{"formula": "HfV2S6", "sg": "P-31m", "xc": "r2SCAN+D3(BJ)", "magnetization M [μB/atom]": 0.22}